With GGA-PBEsol, we obtain for FeCr<sub>3</sub> in R-3m an E<sub>f</sub> of 0.1 eV atom⁻¹. With r²SCAN, we obtain for Ga<sub>3</sub>AlHg<sub>2</sub>Se<sub>4</sub>Te<sub>4</sub> in C2 an E<sub>f</sub> of -0.5 eV atom⁻¹. Calculations on PbSn5Se5S in Cm with PET-MAD-S 1.6 (machine-learned potential) yield an E<sub>f</sub> of -0.5 eV atom⁻¹. Calculations on Co<sub>8</sub>Rh<sub>5</sub>Ir<sub>3</sub> in P3m1 with PET-OMat-S (machine-learned potential) yield an E<sub>f</sub> of 0.1 eV atom⁻¹.